Calculated properties

- InAgTi (100) surface (space group C2/m, #12), 21.4 Å film: DFT-HSE06 (remark: doubtful: it includes the strain energy of another functional's geometry) γ_surf 1.14 J/m²